Within r2SCAN with a full core hole, an O atom (of a hydroxyl; neighbours Zn at 1.97 Å (which has 4 O), Zn at 1.98 Å (4 O), Zn at 2.46 Å (5 O); H at 0.971 Å; 0.97 Å from the defect) at interstitial H (charge +1; as a hydroxyl; nearest metals Zn at 2.3 Å, Zn at 2.3 Å, Zn at 2.5 Å, Zn at 2.6 Å and Zn at 2.6 Å) in a-GaZnO (Ga:Zn = 1:5) (broadening = 1 eV, energy calibrated to expt. ZnO peak) (remark: such values missed their lab check; a learned potential made the glass) is found to have an O K-edge XANES onset energy at σ = 0.25 Mb of 533.41 eV, a center of mass of the O K-edge XAS spectrum between 528 and 548 eV of 539.38 eV, an O K-edge XANES peak energy (peak 1 of 2) of 537.9 eV and an energy of the 2nd of 2 peaks in the O K-edge XANES of 543.9 eV. Within ωB97X-D3(BJ), gaseous VEt4⁺ (triplet, rearranged, cation of: tetraethylvanadium) is found to have a V-C distance (min.) of 2.021 Å. Within HISS, a N–vacancy defect pair (N_O–V_Ga) in beta-Ga2O3 (C2/m, monoclinic) (mean bond lengths 1.84 Å to the 4 O neighbours of the Ga site and 1.87 Å to the 3 Ga neighbours of the O site, net magnetization 1 μB at charge +1 and 2 μB at charge 0, metastable configuration of charge +1) (remark: it has rearranged away from the named sites; the same atoms are lower as another defect; one charge is never the lowest (negative U); one vibration describes it poorly; other motions may carry the capture; the host also self-traps holes; from an extrapolated curve; such barriers missed their lab check, and real ones can be far lower) is found to have an Eb (Marcus), hole capture, q = 0 of 0.01 eV. AlH2(EtCp) adsorbed on Al/Ru-terminated RuAl(110) was studied in optB88-vdW//rev-vdW-DF2 (remark: the same calculation in rev-vdW-DF2 missed its lab check on binding energies; an adsorbate's ring lies on the surface, and has nearly left its metal), where its harmonic free energy of adsorption at 10 Pa and 200 °C equals -2.70 eV, its harmonic free energy of adsorption at 10 Pa and 300 °C equals -2.38 eV and its harmonic free energy of adsorption at 10 Pa and 400 °C equals -2.07 eV. Within rev-vdW-DF2 on r2SCAN+rVV10 geometries, the reaction Si-CH3 + H2S → Si-SH + CH4 of one molecule with one Si-CH3 bond in organosilicate glass (SiCOH) with one methyl group to three Si (modelled as Si30C10O55H30) (at one 1.84 Å bond picked as typical, with the attacked Si bonded to 3 O and 1 C, and the leaving C to 3 H and 1 Si at angles of 110°, 111° and 111° to the bond) (remark: not checked against measurements; the glass is a bond-switching model) is found to have a pre-reactive complex energy relative to the separated reactants (free molecule and empty glass) of -0.34 eV. Within r2SCAN with HSE06 band edges, Cr on Y's site in rhombohedral YOF (R-3m) (with the pure elements as reservoirs) (remark: not checked against measurements) is found to have a midgap formation energy of 5.92 eV and a preferred defect charge q with the electron chemical potential at mid-gap of 0.00 e. Within transition-state theory with Eckart tunneling on r2SCAN-D4//ωB97X-D3(BJ), the gas-phase protolysis SiBr2(OCH3)2 + CH3OH → SiBr(OCH3)3 + HBr (remark: the same calculation in ωB97M-V missed its lab check on rates) is found to have a log10 of the high-pressure-limit rate constant (cm³ molecule⁻¹ s⁻¹) at 100 °C of -21.0, a log10 of the high-pressure-limit rate constant (cm³ molecule⁻¹ s⁻¹) at 200 °C of -19.8, a log10 of the high-pressure-limit rate constant (cm³ molecule⁻¹ s⁻¹) at 300 °C of -18.9 and a log10 of the high-pressure-limit rate constant (cm³ molecule⁻¹ s⁻¹) at 400 °C of -18.3. Within rev-vdW-DF2, the reaction MoCp2* → Mo(Cp)* + (Cp)* on Si-terminated Mo5Si3(110) (remark: this method missed its lab check; the barrier may be far too high, as the path may not begin at the reactant's lowest pose; the saddle is mainly another motion than the bond's breaking) is found to have an activation barrier relative to the adsorbed reactant of 1.04 eV. Within DFT-HSE06, S on As's site next to a vacancy of Ga in zinc-blende GaAs (F-43m) (charge -1, spin 1/2, about Cs symmetry, nucleus: As with 4 Ga at 2.45 to 2.47 Å, 4.17 Å from the atom with the most spin, mean of 2 alike) is found to have a spin density integrated over the atom's Voronoi cell of 0.021 electrons and an integrated p spin density inside the atomic PAW sphere of 0.013 electrons. the second transition state in the aqueous cleavage of the Hf-N bond of Hf(OH)3-NH2 (a cluster model of the oxidised surface of a nitride of Hf) by HF with H3O⁺ (3 further explicit waters, etchant at 1 mol/L, its parts already together, a path on which the metal first binds the new group; at this point: Hf-N breaks) was studied in ωB97M-V/SMD//B3LYP-D4, where its Hf-N WBO (bond to leaving group) equals 0.12. Within RPBE on r2SCAN geometries, Ir migration by the vacancy mechanism in NbC (Fm-3m) (on Nb's site, paired with a vacancy of Nb) (remark: not checked against measurements; the ideal crystal is unstable in this method; activation energies built on it missed their lab check) is found to have a migration barrier in all three dimensions of 3.97 eV and a highest saddle-point energy for solute jumps, relative to the most stable solute–vacancy pair of 2.09 eV. Within rev-vdW-DF2//r2SCAN+rVV10, the reaction NH2(surface) + HBr(g) → Br(surface) + NH3(g) on β-Si3N4(10-10) with 4.5 NH2 and 4.5 NH per nm², after replacing 1.5 NH2 per nm² by Br (1.32 nm² cell) (remark: not checked against measurements) is found to have a mean reaction energy between zero coverage and this coverage of -0.16 eV and an average reaction energy from 0.8 per nm² to this coverage of -0.10 eV. The ligand transfer Cl* + Hhfac → hfac* + HCl, which hands hfac to the added Co atom (originally bonded to 4 Cl) on CoCl2(10-14) with one added CoCl2 unit (1.49 nm² cell) was studied in transition-state theory on rev-vdW-DF2//r2SCAN+rVV10 (remark: r2SCAN+rVV10 missed its lab check on barriers; a higher saddle may lie on the way), where its log10(rate/s⁻¹) per free site, from the gas at 1 Torr and 150 °C equals 2.2, its log10(rate/s⁻¹) per free site, from the gas at 1 Torr and 250 °C equals 1.6, its log10(rate/s⁻¹) per free site, from the gas at 1 Torr and 350 °C equals 1.3, its lg(k/s⁻¹) at 150 °C, reactant already adsorbed equals 6.7, its lg(k/s⁻¹) at 250 °C, reactant already adsorbed equals 7.8 and its lg(k/s⁻¹) at 350 °C, reactant already adsorbed equals 8.6. the formation of neutral [Cd(CH2N5)(OH)(H2O)4] and H⁺ from the [Cd(CH2N5)(H2O)5]⁺ cation in water (ligand, in any protonation state: 5-aminotetrazolate) was studied in r2SCAN-D4/SMD//B3LYP-D4 with no outer waters and a literature proton hydration energy (remark: the same calculation in ωB97M-V/SMD missed its lab check; the method's mean absolute error on like measurements is 4.0 log units), where its pK_a at 25 °C equals 9.7. the aqueous cleavage of the Ge-O bond of Ge(GeH3)(OH)2-OGeH3 (a cluster model of germanium's native oxide) by water (+3 explicit H2O, pure H2O, associative) was studied in ωB97M-V/SMD//B3LYP-D4 (remark: this method missed its lab check), where its Gibbs free energy of the reactant complex relative to the separated reactants at 25 °C equals 15.9 kJ mol⁻¹, its free energy of activation from the separated reactants to the first transition state at 25 °C (Ge–O bond formation with 2 hydrogen transfers) equals 90.8 kJ mol⁻¹, its ΔG(separated reactants → intermediate adduct) at 25 °C equals 39.2 kJ mol⁻¹ and its ΔG(separated reactants → product complex) at 25 °C equals 22.4 kJ mol⁻¹. A Nb–Zr defect pair (Nb_Hf–Zr_Hf) in baddeleyite-type HfO2 (charge 0, spin 1/2, about C1 symmetry, nucleus: O with 1 Nb at 2.00 Å and 2 Hf at 2.07 to 2.13 Å, 2.0 Å from the atom with the most spin) was studied in PBEsol on HSE06 geometries (remark: the sign means little, as η is near 1), where its ¹⁷O quadrupole coupling constant equals 1.42 MHz. gaseous AlH(NH3) (name: amminehydridoaluminium) was studied in binary-encounter-Bethe (BEB) theory on Hartree-Fock orbitals with an ωB97M-V threshold (remark: this method missed its lab check), where its peak value of the total electron ionisation cross-section Q_ion equals 8.20 Å². the elementary step *CH3CH2I → *CH3CHI + *H on Rh(111) in the presence of 1.9 adsorbed MeCp per nm² (slab area 1.57 × 10⁻¹⁴ cm² per cell) was studied in optB88-vdW//rev-vdW-DF2 (remark: the same calculation in rev-vdW-DF2 missed its lab check on clean surfaces' barriers; any barrier to entering the layer is left out; only an estimate, as no saddle converged; further bonds break past the saddle; the top lies below the separated reactants or products), where its energy of the activated complex relative to the reactant in the gas phase equals -0.73 eV. Within rev-vdW-DF2//r2SCAN+rVV10, the ligand transfer F* + AlCl(CH3)2 → Cl* + AlF(CH3)2, which hands Cl to a top In atom (originally bonded to 6 F; already with 1 Cl in place of as many F) on InF3(01-12) (1.17 nm² cell) (remark: r2SCAN+rVV10 missed its lab check on barriers; a barrierless path may exist; a higher saddle may lie on the way; a lower path may exist; a more strongly bound state lies off this path; other bonds change too; the barrier may be largely the molecule's release from another site) is found to have an effective barrier including desorption, defined as the largest rise from any state to a later state of 1.99 eV. Sc-substituted polar orthorhombic HfO2 with Sc on 12.5% of cation sites and 3.12% of the O sites vacant to compensate it ((001) film, +2% biaxial strain, Hf28Sc4O62 SQS cell, homogeneous polarization switching via the tetragonal phase) was studied in HSE06 on r2SCAN+rVV10 geometries (remark: not checked against measurements; the tetragonal structure is distorted), where its transition-state energy for polarization switching, relative to the initial polar state equals 70.0 meV per formula unit. Within r2SCAN+rVV10, the reaction Ge-H* + AlCl3 → Ge-AlCl2* + HCl (ligand exchange on a hydrogen-ended surface) on H-covered Ge(100)-(2×1) at 1 ML (one H per dimer atom) (slab model with a 1.28 nm² lateral cell) (remark: other bonds change too) is found to have a ΔZPE‡ (transition state minus adsorbed state) of -0.12 eV, a ZPE correction to the transition state energy, referenced to the separated reactants of -0.10 eV and a ΔE_ZPE of the overall reaction, from separated reactants to separated products of -0.04 eV. Within RPBE on r2SCAN geometries, Bi diffusion by exchange with a vacancy in tetragonal Al3Ru2 (I4/mmm, tetragonal) (replacing aluminum, with an aluminum-site vacancy as its partner) (remark: not checked against measurements; an upper bound; activation energies built on it missed their lab check) is found to have a migration energy in the (001) plane of 1.69 eV, an Em (3D), upper bound of 3.68 eV and a highest saddle-point energy for solute jumps, relative to the most stable solute–vacancy pair of 0.87 eV. An Al–W defect pair (Al_Zr–W_Hf) in HfO4Zr (Pc, monoclinic) (polar orthorhombic phase, Hf and Zr in alternate (001) planes, charge -1, spin 1, about C1 symmetry, nucleus: Al with 6 O at 1.89 to 2.08 Å, part of the defect, 3.19 Å from the atom with the most spin) was studied in DFT-HSE06 (remark: the isotropic part lacks core polarization), where its principal ²⁷Al hyperfine coupling of smallest magnitude equals 10.3 MHz, its principal ²⁷Al hyperfine coupling of second-largest magnitude equals 10.5 MHz and its principal ²⁷Al hyperfine coupling of largest magnitude equals 12.7 MHz. GaAlAs2 (P-4m2) with C on 6.25% of the As sites (1.4×10²¹ cm⁻³) (ordered alloy, periodic array of neutral dopants, at the undoped r2SCAN lattice, no spin-orbit coupling) was studied in TASK on r2SCAN geometries (remark: the same calculation in HSE06 missed its lab check), where its hole effective mass from the plasma frequency equals 0.518 m₀ and its ħω_p equals 1.91 eV. the aqueous conversion of [La(C2O4)(OH)(H2O)5] (distorted dodecahedral, singlet, ligand bound by 2 carboxyl O) to [La(C2O4)(OH)(H2O)4] (pentagonal bipyramidal, singlet, ligand bound by 2 carboxyl O) (balanced by liquid water; ligand, in any protonation state: oxalate) was studied in PBE0-D3(BJ)/SMD//B3LYP-D4 with no outer waters (remark: not checked against measurements), where its standard Gibbs energy change at 25 °C equals -6.2 kJ mol⁻¹. the formation of RhH(Me-amd)F(CO) from Rh(Me-amd)(CO) and HF by gas-phase oxidative addition (Me-amd: N,N'-dimethylacetamidinate) was studied in ωB97X-D3(BJ), where its ΔSr(T = 298 K, P = 1 bar) equals -140.7 J/(mol K) and its ΔZPE_rxn equals 3.4 kJ mol⁻¹. Within HSE06 on r2SCAN geometries, an O atom (bonded to 2 In and 2 Zn; 2.78 Å from the defect) at an O vacancy holding two H (charge 0; as two H on metals; the missing O was bonded to 1 In and 3 Zn; nearest metals In at 2.0 Å, Zn at 2.1 Å, Zn at 2.1 Å, Zn at 2.3 Å and In at 3.3 Å) in a-InZnO (In:Zn = 1:3) (remark: such values missed their lab check; a learned potential made the glass) is found to have an electric quadrupole coupling constant C_Q of the O-17 nucleus of 2.20 MHz. A C atom (bonded to H and 2 C; C-C 1.35 to 1.46 Å; one of 2 alike) of gaseous cyclopentadiene (CpH) (free molecule) was studied in all-electron r2SCAN ΔSCF on r2SCAN+rVV10 geometries, where its XPS chemical shift of C 1s vs. C bonded to 4 H in CH4(g) equals -0.53 eV. The band of the bend of OH bonded to Si (7 modes per cell) at the reacting site before the step O-H* + Hf(NMe2)4 → O-Hf(NMe2)3* + HNMe2 on 4H-SiC(0001), with one OH on each top Si atom (1.0 nm² cell) was studied in DFT-PBEsol (remark: not checked against measurements; an idealized termination; rough, from few k-points), where its IR intensity per cell summed over both in-plane directions equals 1200 km/mol. near-interfacial V_O defect with one N atom added, a-HfO2 on a-SiO2 (0.3 Å from interface 1 on the amorphous HfO2 side) was studied in DFT-HSE06 (remark: one site in one model; one charge is only metastable; the glass itself may hold the carrier; this method missed its lab check), where its ε(+3/+2) − E_VBM, a-HfO2 equals -0.43 eV. Within DFT-r2SCAN, interstitial Ag (Ag_i) diffusion in trigonal NV2 (P-31m, trigonal) is found to have a net Bader charge of the Ag atom in the transition state of -0.74 e, a local magnetic moment on Ag in the transition state of 0 μB, a relaxation volume ΔV_rel at the transition state of 19.7 Å³, a d_min(Ag-V) at the TS of 2.28 Å and a d_min(Ag-N) at the TS of 2.39 Å. Within LAK on r2SCAN geometries, an In atom (bonded to 5 O; 3.95 Å from the defect) at an O vacancy holding one H (charge +1; as H on metal; the missing O was bonded to 1 In and 2 Ga; nearest metals Ga at 1.8 Å, In at 2.2 Å, Ga at 2.5 Å, Ga at 3.4 Å and Ga at 3.8 Å) in amorphous multicomponent oxide with In, Ga and Zn cations in a mole ratio of 2:3:1 (remark: such values missed their lab check, which had only other elements; a learned potential made the glass) is found to have a ¹¹⁵In quadrupolar coupling constant C_Q of -305 MHz.